Computed values

With r²SCAN+rVV10 with HSE06 band edges, we obtain for ZrS3 (001) with a GeSb2Te4 (0001) overlayer a valence band lineup (film measured from the substrate) of 1.82 eV and a conduction band lineup (film measured from the substrate) of 0.0813 eV.

Calculations on the InAlSb (In content 31.25%)/In0.25Al0.4375Ga0.3125As0.0625Sb0.9375 heterojunction, strained to In0.625Al0.375Sb (001) with HSE06+SOC yield a conduction band lineup (second layer measured from the first layer) of -0.397 eV, a valence band lineup (first layer measured from the second layer) of -0.139 eV, a theoretical Eg(first layer) of 1.13 eV and a theoretical Eg(second layer) of 0.597 eV.

With r²SCAN+rVV10, we obtain for ilmenite-type CaSnO3 (01-12) with an Au (110) overlayer a shortest film–substrate distance of 2.18 Å and an interfacial dipole of 1.00 eV.

Calculations on Mg (10-10) with a TiW (100) [bcc (100)] overlayer with r²SCAN+rVV10 yield an interface separation energy of 2.41 J/m2, a shortest film–substrate distance of 2.83 Å and an interfacial contact potential of 0.267 eV.

Calculations on Mg3Nb6O11 (01-12) with a TaNi2 (001) overlayer with r²SCAN+rVV10 yield a shortest film–substrate distance of 1.87 Å and an interfacial dipole of 2.00 eV.

With r²SCAN+rVV10 with HSE06 band edges, we obtain for GaAs (110) with a PbSe (100) overlayer a valence band lineup (film measured from the substrate) of 0.263 eV and a conduction band lineup (film measured from the substrate) of -0.732 eV.

With HSE06+SOC, we obtain for AlAs/Al0.375Ga0.625As on GaAs(110) a conduction band lineup (second layer measured from the first layer) of 0.206 eV, a valence band lineup (first layer measured from the second layer) of -0.364 eV, a theoretical Eg(first layer) of 1.97 eV and a theoretical Eg(second layer) of 1.81 eV.

With r²SCAN+rVV10, we obtain for CuInSe2 (110) with a Mg3P2 (110) overlayer an interface separation energy of 1.45 J/m2, a shortest film–substrate distance of 2.23 Å and an interfacial dipole of -0.645 eV.

With r²SCAN+rVV10, we obtain for P63mc ZnO(11-20) on Fm-3m CaF2(110), fit 3 an interface separation energy of 0.693 J/m2, a shortest film–substrate distance of 1.98 Å and an interfacial dipole of 1.11 eV.

With r²SCAN+rVV10 with HSE06 band edges, we obtain for BaSnO3 (100) with a NdS2 (100) overlayer (remark: 4f levels left out) a valence band lineup (film measured from the substrate) of 2.97 eV and a conduction band lineup (film measured from the substrate) of 1.40 eV.

Calculations on Pnma Ir2Si(001) on Pm-3n W(100), fit 2 with r²SCAN+rVV10 yield an interface separation energy of 5.55 J/m2, a shortest film–substrate distance of 2.45 Å and an interfacial contact potential of -0.214 eV.

With r²SCAN+rVV10 with HSE06 band edges, we obtain for NaCl (001) covered by Sn (100) a barrier height ΦBn of 3.05 eV.